LDA gives rhombohedral RhKF6 (space group No. 148) (-2% biaxial strain in the (10-10) plane) a net magnetic moment of 0.25 μB per atom. HSE06 predicts that monoclinic gadolinium niobate (GdNbO4) (space group No. 15) (-2% uniaxial strain along [010]) has a net magnetic moment of 1.17 μB per atom. r²SCAN gives hexagonal Ir3Fe (space group No. 194) (on the lattice of WIr3) a net magnetic moment of 0.86 μB per atom. rMS-RPBEl predicts that tetragonal Fe4Pd3Pt (space group No. 139) (spins ferromagnetic) has a net magnetic moment of 1.68 μB per atom. HSE06 predicts that cubic NbMnSr2O6 (space group No. 225) (started as I4/mmm) has a net magnetic moment of 0.40 μB per atom. PBEsol gives tetragonal Ir2PdPtFe6 (space group No. 99) (remark: not the ground state) a net magnetic moment of 1.51 μB per atom. LAK gives tetragonal SnInCo (space group No. 99) (at 4 GPa) a net magnetic moment of 0.32 μB per atom. r²SCAN predicts that Ta2Mo5Co (space group Pmmm) (on the lattice of W2Mo5Co) has a net magnetic moment of 0.21 μB per atom. WC+U gives orthorhombic CrCuSr2O3S (space group No. 59) (spins up-up-down-down) a net magnetic moment of 0.00 μB per atom. LDA predicts that cubic Ce3Te4 (space group No. 220) has a net magnetic moment of 0.52 μB per atom. r²SCAN gives orthorhombic Au2Cu2Ni5 (space group No. 71) a net magnetic moment of 0.31 μB per atom. PBEsol+SOC gives tetragonal MnLiAgAsTe4 (space group No. 82) a net magnetic moment of 0.51 μB per atom.